We ran r2SCAN on FeZn2 (Cmcm) and found that its plasma frequency is 6.11 eV, its rms Fermi velocity is 7.85 ×10⁵ m/s, its resistivity times mean free path is 12.3 ×10⁻¹⁶ Ω m², its lowest plasma frequency is 5.41 eV, its highest plasma frequency is 6.50 eV and its resistivity times mean free path along best axis is 10.4 ×10⁻¹⁶ Ω m².